Computed values

compound & case & theory & remark & change in E$_{ads}$ with respect to the pristine surface (positive = less strongly bound) [eV] \\
\hline
atomic H adsorbed on Rh(211) precovered with 11.2 H per nm² & 1.78 nm² cell & rev-vdW-DF2 & this method missed its lab check on clean surfaces; the clean surface's cell may differ in width & 0.12 \\
HCO adsorbed on Ru(0001) precovered with 1.9 chd per nm² & 1.59 nm² cell, chd: 1,3-cyclohexadiene & r²SCAN+rVV10//rev-vdW-DF2 & the same calculation in rev-vdW-DF2 missed its lab check on clean surfaces; an adsorbed state may be short-lived; the clean surface's cell may differ in width & 0.01 \\